Simulation summary

formula  space group  system  theory  density of states within about 0.4 eV of the Fermi energy [states/eV per atom]  strain energy [meV/atom]  mean in-plane normal stress in the tension-positive convention [GPa]
HfZrVRe$_{3}$  P6$_{3}$mc, hexagonal  +3% biaxial strain in the (0001) plane, other dimensions held  PBEsol  0.809  54.02  16.02